N_O in amorphous In-Ga-Zn-O (In:Ga:Zn = 2:1:1), charge +1, as N bonded to an O, with O bonded to In at 2.11 Å, Zn at 2.15 Å, and N bonded to Ga at 1.90 Å, Ga at 2.02 Å, In at 2.13 Å by r²SCAN (remark: a learned potential made the glass) => interatomic distance of the O–N bond 1.505 angstrom, highest harmonic frequency from a partial Hessian of the defect atoms only 830 cm⁻¹, Bader charge on that O atom -0.88 e, Bader charge on that N atom -0.91 e
N on O's site in amorphous InGaZnO4, charge +1, as N bonded to an O, with O bonded to Ga at 1.89 Å, In at 2.17 Å, and N bonded to Ga at 1.94 Å, In at 2.22 Å, In at 2.31 Å by r²SCAN (remark: a learned potential made the glass) => interatomic distance of the O–N bond 1.557 angstrom, highest harmonic frequency from a partial Hessian of the defect atoms only 765 cm⁻¹, Bader charge on that O atom -0.89 e, Bader charge on that N atom -0.87 e
one N atom replacing one O atom in amorphous Ga-Zn oxide (Ga:Zn atomic ratio 1:5), charge +1, as N bonded to an O, with O bonded to Zn at 1.90 Å, Zn at 2.12 Å, and N bonded to Zn at 1.95 Å, Ga at 1.95 Å, Zn at 1.99 Å by r²SCAN (remark: a learned potential made the glass) => interatomic distance of the O–N bond 1.544 angstrom, highest harmonic frequency from a partial Hessian of the defect atoms only 751 cm⁻¹, Bader charge on that O atom -0.84 e, Bader charge on that N atom -0.93 e
N_O in amorphous In-Ga-Zn-O (In:Ga:Zn = 5:1:3), charge +1, as N bonded to an O, with O bonded to In at 2.04 Å, Ga at 2.16 Å, Zn at 2.43 Å, and N bonded to Zn at 1.91 Å, Zn at 1.99 Å, In at 2.18 Å by r²SCAN (remark: a learned potential made the glass) => interatomic distance of the O–N bond 1.534 angstrom, highest harmonic frequency from a partial Hessian of the defect atoms only 744 cm⁻¹, Bader charge on that O atom -0.89 e, Bader charge on that N atom -0.88 e
one N atom replacing one O atom in amorphous In-Zn oxide (In:Zn atomic ratio 1:1), charge +1, as N bonded to an O, with O bonded to In at 2.20 Å, In at 2.20 Å, and N bonded to Zn at 1.97 Å, In at 2.10 Å, In at 2.25 Å by r²SCAN (remark: a learned potential made the glass) => interatomic distance of the O–N bond 1.492 angstrom, highest harmonic frequency from a partial Hessian of the defect atoms only 820 cm⁻¹, Bader charge on that O atom -0.88 e, Bader charge on that N atom -0.85 e
N_O in amorphous In-Ga-Zn-O (In:Ga:Zn = 3:1:1), charge +1, as N bonded to an O, with O bonded to In at 2.08 Å, In at 2.19 Å, and N bonded to In at 2.17 Å, In at 2.18 Å, In at 2.23 Å by r²SCAN (remark: a learned potential made the glass) => interatomic distance of the O–N bond 1.477 angstrom, highest harmonic frequency from a partial Hessian of the defect atoms only 868 cm⁻¹, Bader charge on that O atom -0.88 e, Bader charge on that N atom -0.87 e
one N atom replacing one O atom in amorphous In-Zn oxide (In:Zn atomic ratio 2:1), charge +1, as N bonded to an O, with O bonded to Zn at 2.18 Å, Zn at 2.21 Å, In at 2.21 Å, and N bonded to In at 2.21 Å, In at 2.22 Å, In at 2.25 Å by r²SCAN (remark: a learned potential made the glass) => interatomic distance of the O–N bond 1.549 angstrom, highest harmonic frequency from a partial Hessian of the defect atoms only 718 cm⁻¹, Bader charge on that O atom -0.92 e, Bader charge on that N atom -0.88 e
N_O in amorphous In-Ga-Zn-O (In:Ga:Zn = 2:1:2), charge +1, as N bonded to an O, with O bonded to Zn at 1.99 Å, In at 2.17 Å, and N bonded to Zn at 2.06 Å, In at 2.21 Å, In at 2.24 Å by r²SCAN (remark: a learned potential made the glass) => interatomic distance of the O–N bond 1.526 angstrom, highest harmonic frequency from a partial Hessian of the defect atoms only 739 cm⁻¹, Bader charge on that O atom -0.89 e, Bader charge on that N atom -0.85 e
N_O in amorphous In-Ga-Zn-O (In:Ga:Zn = 10:1:1), charge +1, as N bonded to an O, with O bonded to In at 2.08 Å, Ga at 2.32 Å, and N bonded to Ga at 1.88 Å, In at 2.19 Å, In at 2.29 Å by r²SCAN (remark: a learned potential made the glass) => interatomic distance of the O–N bond 1.515 angstrom, highest harmonic frequency from a partial Hessian of the defect atoms only 799 cm⁻¹, Bader charge on that O atom -0.85 e, Bader charge on that N atom -0.93 e
one N atom replacing one O atom in amorphous Ga-Zn oxide (Ga:Zn atomic ratio 1:1), charge +1, as N bonded to an O, with O bonded to Ga at 1.93 Å, Zn at 2.32 Å, Zn at 2.43 Å, and N bonded to Ga at 1.90 Å, Ga at 1.97 Å, Zn at 2.02 Å by r²SCAN (remark: a learned potential made the glass) => interatomic distance of the O–N bond 1.538 angstrom, highest harmonic frequency from a partial Hessian of the defect atoms only 747 cm⁻¹, Bader charge on that O atom -0.88 e, Bader charge on that N atom -0.92 e
N_O in amorphous In-Ga-Zn-O (In:Ga:Zn = 1:1:4), charge +1, as N bonded to an O, with O bonded to Ga at 1.87 Å, and N bonded to Ga at 1.85 Å, Zn at 1.92 Å, Zn at 2.00 Å by r²SCAN (remark: a learned potential made the glass) => interatomic distance of the O–N bond 1.543 angstrom, highest harmonic frequency from a partial Hessian of the defect atoms only 770 cm⁻¹, Bader charge on that O atom -0.88 e, Bader charge on that N atom -0.93 e
N on O's site in amorphous In-Ga-Zn oxide (In:Ga:Zn = 3:2:1), charge +1, as N bonded to an O, with O bonded to Zn at 1.98 Å, Zn at 2.20 Å, and N bonded to Ga at 1.94 Å, In at 2.13 Å, In at 2.23 Å by r²SCAN (remark: a learned potential made the glass) => interatomic distance of the O–N bond 1.499 angstrom, highest harmonic frequency from a partial Hessian of the defect atoms only 819 cm⁻¹, Bader charge on that O atom -0.84 e, Bader charge on that N atom -0.91 e
one N atom replacing one O atom in amorphous In-Ga oxide (In:Ga atomic ratio 1:1), charge +1, as N bonded to an O, with O bonded to Ga at 1.95 Å, In at 2.35 Å, and N bonded to Ga at 1.90 Å, In at 2.09 Å, Ga at 2.22 Å by r²SCAN (remark: a learned potential made the glass) => interatomic distance of the O–N bond 1.519 angstrom, highest harmonic frequency from a partial Hessian of the defect atoms only 779 cm⁻¹, Bader charge on that O atom -0.90 e, Bader charge on that N atom -0.89 e
N on O's site in amorphous In-Ga oxide (In:Ga = 2:1), charge +1, as N bonded to an O, with O bonded to Ga at 1.94 Å, In at 2.25 Å, In at 2.40 Å, and N bonded to Ga at 1.88 Å, In at 2.11 Å by r²SCAN (remark: a learned potential made the glass) => interatomic distance of the O–N bond 1.542 angstrom, highest harmonic frequency from a partial Hessian of the defect atoms only 772 cm⁻¹, Bader charge on that O atom -0.95 e, Bader charge on that N atom -0.87 e
N_O in amorphous In-Ga-Zn-O (In:Ga:Zn = 2:2:1), charge +1, as N bonded to an O, with O bonded to In at 2.10 Å, Ga at 2.18 Å, In at 2.48 Å, and N bonded to Ga at 1.88 Å, Ga at 1.94 Å, Zn at 1.98 Å by r²SCAN (remark: a learned potential made the glass) => interatomic distance of the O–N bond 1.566 angstrom, highest harmonic frequency from a partial Hessian of the defect atoms only 763 cm⁻¹, Bader charge on that O atom -0.92 e, Bader charge on that N atom -0.94 e
N_O in amorphous In-Ga-Zn-O (In:Ga:Zn = 1:2:1), charge +1, as N bonded to an O, with O bonded to In at 2.17 Å, In at 2.18 Å, In at 2.59 Å, and N bonded to Ga at 1.94 Å, In at 2.12 Å, Zn at 2.28 Å by r²SCAN (remark: a learned potential made the glass) => interatomic distance of the O–N bond 1.572 angstrom, highest harmonic frequency from a partial Hessian of the defect atoms only 734 cm⁻¹, Bader charge on that O atom -0.87 e, Bader charge on that N atom -0.93 e
N_O in amorphous In-Ga-Zn-O (In:Ga:Zn = 1:3:2), charge +1, as N bonded to an O, with O bonded to Ga at 1.88 Å, Zn at 2.15 Å, and N bonded to Ga at 1.92 Å, Ga at 1.96 Å, Zn at 2.10 Å by r²SCAN (remark: a learned potential made the glass) => interatomic distance of the O–N bond 1.535 angstrom, highest harmonic frequency from a partial Hessian of the defect atoms only 770 cm⁻¹, Bader charge on that O atom -0.88 e, Bader charge on that N atom -0.93 e
one N atom replacing one O atom in amorphous In-Ga oxide (In:Ga atomic ratio 3:1), charge +1, as N bonded to an O, with O bonded to Ga at 1.93 Å, In at 2.19 Å, and N bonded to Ga at 1.92 Å, In at 2.24 Å, In at 2.40 Å by r²SCAN (remark: a learned potential made the glass) => interatomic distance of the O–N bond 1.516 angstrom, highest harmonic frequency from a partial Hessian of the defect atoms only 790 cm⁻¹, Bader charge on that O atom -0.91 e, Bader charge on that N atom -0.89 e
one N atom replacing one O atom in amorphous In-Ga oxide (In:Ga atomic ratio 1:5), charge +1, as N bonded to an O, with O bonded to Ga at 1.85 Å, Ga at 2.09 Å, and N bonded to Ga at 1.94 Å, Ga at 1.97 Å, Ga at 2.14 Å by r²SCAN (remark: a learned potential made the glass) => interatomic distance of the O–N bond 1.508 angstrom, highest harmonic frequency from a partial Hessian of the defect atoms only 852 cm⁻¹, Bader charge on that O atom -0.90 e, Bader charge on that N atom -0.90 e
one N atom replacing one O atom in amorphous Ga-Zn oxide (Ga:Zn atomic ratio 5:1), charge +1, as N bonded to an O, with O bonded to Ga at 2.00 Å, Ga at 2.13 Å, and N bonded to Ga at 1.94 Å, Ga at 1.94 Å, Ga at 1.95 Å by r²SCAN (remark: a learned potential made the glass) => interatomic distance of the O–N bond 1.504 angstrom, highest harmonic frequency from a partial Hessian of the defect atoms only 849 cm⁻¹, Bader charge on that O atom -0.90 e, Bader charge on that N atom -0.94 e
N on O's site in amorphous In-Zn oxide (In:Zn = 1:2), charge +1, as N bonded to an O, with O bonded to In at 2.15 Å, In at 2.23 Å, In at 2.58 Å, and N bonded to Zn at 1.94 Å, In at 2.15 Å, In at 2.20 Å by r²SCAN (remark: a learned potential made the glass) => interatomic distance of the O–N bond 1.531 angstrom, highest harmonic frequency from a partial Hessian of the defect atoms only 751 cm⁻¹, Bader charge on that O atom -0.90 e, Bader charge on that N atom -0.85 e
N_O in amorphous In-Ga-Zn-O (In:Ga:Zn = 4:1:1), charge +1, as N bonded to an O, with O bonded to In at 2.12 Å, In at 2.24 Å, In at 2.60 Å, and N bonded to In at 2.08 Å, In at 2.21 Å, In at 2.23 Å by r²SCAN (remark: a learned potential made the glass) => interatomic distance of the O–N bond 1.531 angstrom, highest harmonic frequency from a partial Hessian of the defect atoms only 761 cm⁻¹, Bader charge on that O atom -0.88 e, Bader charge on that N atom -0.85 e
one N atom replacing one O atom in amorphous Ga-Zn oxide (Ga:Zn atomic ratio 1:2), charge +1, as N bonded to an O, with O bonded to Ga at 1.93 Å, Zn at 2.00 Å, Zn at 2.34 Å, and N bonded to Zn at 1.92 Å, Zn at 1.95 Å, Zn at 1.97 Å by r²SCAN (remark: a learned potential made the glass) => interatomic distance of the O–N bond 1.557 angstrom, highest harmonic frequency from a partial Hessian of the defect atoms only 749 cm⁻¹, Bader charge on that O atom -0.93 e, Bader charge on that N atom -0.87 e
N_O in amorphous In-Ga-Zn-O (In:Ga:Zn = 3:1:2), charge +1, as N bonded to an O, with O bonded to Zn at 1.94 Å, In at 2.23 Å, and N bonded to Ga at 1.90 Å, In at 2.26 Å, In at 2.40 Å by r²SCAN (remark: a learned potential made the glass) => interatomic distance of the O–N bond 1.531 angstrom, highest harmonic frequency from a partial Hessian of the defect atoms only 756 cm⁻¹, Bader charge on that O atom -0.90 e, Bader charge on that N atom -0.89 e